We ran DD-PBE0 on HSE06 geometries on Mo substituting for Si in 4H-SiC (4H polytype, charge 0, spin 1, on the quasi-cubic site of Si, about C3v symmetry, nucleus: C with 3 Si at 1.87 Å and 1 Mo at 2.07 Å, 2.07 Å from the atom with the most spin) and found that its isotropic ¹³C hyperfine coupling constant is -13.4 MHz, its anisotropic ¹³C HFC A_aniso (A∥ = A_iso + 2A_aniso) is -0.28 MHz and its ∫(ρ↑ − ρ↓) dV over the atom's Voronoi cell is 0.041 electrons. We ran r²SCAN on HSE06 geometries on O on C's site next to Sn on C's site in C (Fd-3m) (charge -1, spin 1/2, about C1 symmetry, nucleus: C with 3 C at 1.48 to 1.50 Å and 1 Sn at 2.52 Å, with the most spin) (remark: in a test radical the isotropic part was over 25% off the all-electron value) and found that its isotropic ¹³C hyperfine coupling constant is 194 MHz and its anisotropic ¹³C HFC A_aniso (A∥ = A_iso + 2A_aniso) is 75.8 MHz.